Calculated properties

compound, space group, theory, result
cubic Cu6TaNbSe8, "F-43m, no. 216", r²SCAN shifted to the HSE06 gap, refractive index at long wavelengths 2.67; electronic permittivity 7.15; refractive index at 589 nm 2.96; onset of direct absorption at 1 per μm 2.75 eV; computed onset above band gap 0.45 eV; onset of direct absorption at 10 per μm 2.98 eV
orthorhombic Ca3Sn2O7, "Cmcm, no. 63", hybrid DFT (HSE06), computed band gap 4.23 eV